magnesia(001) surface, 8.4 Å thin film | PBE0@PBE | ionization potential 6.9 eV; vs experiment: MgO (Fm-3m): ionisation energy 6.7 eV (MIES)
InScY2N4 [#119] | r2SCAN (remark: without LO-TO splitting) | maximum zone-center phonon frequency (no LO-TO splitting) 484 cm-1
Heusler InCo2Fe(110) surface [#225], 6.2 Å thin film | PW91 | work function Φ 4.4 eV
Ta2NbAl9 [C2/m], neutral Ta vacancy, 24-atom cell, from the pure elements | MS2 (remark: doubtful: it includes the strain energy of another functional's geometry) | E_f 1.9 eV
GaAlN2 [P3m1], (11-20) surface, 7.9 Å film | HSE06@PBE | theoretical band gap 3.3 eV
AlGa2P2Sb(11-20) surface [#156], 8.1 Å thin film | PBE | nearest-neighbor distance averaged over all atoms 2.411 angstrom | distance between the top and bottom atomic planes of the slab 7.322 angstrom | shortest interatomic distance 2.335 angstrom
Li2CrO3 [C2/c] | PBE | V/N 10 Å³ per atom
tetragonal diplatinum silicide(100) surface, 4.0 Å thin film | PBE | specific surface energy 1.5 J m⁻²
SnGe2SeTe2 [#156], Ga replacing Ge (GaGe) (3-fold site), 1 out of 8 | SCAN (remark: doubtful: it includes the strain energy of another functional's geometry) | substitutional energy -0.1 eV
Ti2ZrHfSi8 [#8], neutral antisite Ti on the Si sublattice (TiSi) (site 2 of 6), 24-atom host supercell, chemical potentials taken from the elemental phases | r2SCAN+SOC (remark: doubtful: it includes the strain energy of another functional's geometry) | E_f -0.3 eV
AlGaP2(11-20) surface [#156], 3.9 Å thin film | HSE06@PBE | ionization potential 6.4 eV
SnC3Si8 [Cm] | r2SCAN | density of states within about 0.4 eV of the Fermi energy 0.142 states/eV per atom | frequency of the highest optical mode at Γ in the computed cell 1026 cm-1
CuKO [#139], neutral Cu vacancy defect (VCu), 36-atom simulation cell | PW91 | total magnetic moment per cell 0.966 μ_B | highest spin magnetic moment among all atomic sites 0.178 μ_B
YBCO (YBa2Cu3O7), N substituting for O (site 2 of 4), 14.3% N | r2SCAN | density of states within about 0.4 eV of the Fermi energy 0.467 states/eV per atom
GaIn4As5 [#8], Hg replacing In (HgIn) (site 4 of 4), 1 out of 12 | PET-OMAD-S (machine-learned potential) | substitutional energy 1.0 eV
TiZrMg2S6 [#146], neutral Mg vacancy defect (VMg) (site 2 of 2), 40-atom host supercell, chemical potentials taken from the elemental phases | PBEsol (remark: doubtful: it includes the strain energy of another functional's geometry) | E_f 4.9 eV